Computed values

At the TM level, YGeS (I4/mmm) shows a DOS within ~0.4 eV of EF of 0.364 states/eV per atom.
According to HISS, MgZnGa6 (P4/mmm) has a DOS within ~0.4 eV of EF of 0.310 states/eV per atom.
According to r2SCAN+SOC, a neutral Si vacancy (site 2 of 3) in La2Rh3GaSi4 (P-4m2) (30-atom cell) has a DOS within ~0.4 eV of EF of 0.532 states/eV per atom.
According to LDA, Y substituting for Bi in rhombohedral Bi (R-3m) (1 in 32) (remark: doubtful) has a DOS within ~0.4 eV of EF of 0.249 states/eV per atom.
At the MS2 level, La2Cu3ZnSn4 (No. 115) shows a DOS within ~0.4 eV of EF of 0.285 states/eV per atom.
According to SCAN+rVV10, Ta2NbMoS8 (No. 25) has a DOS within ~0.4 eV of EF of 0.514 states/eV per atom.
According to r2SCAN+rVV10, SrCa2Pd2 (No. 127) has a DOS within ~0.4 eV of EF of 0.405 states/eV per atom.
At the HSE06 level, Au13Cu2 (No. 2) shows a DOS within ~0.4 eV of EF of 0.229 states/eV per atom.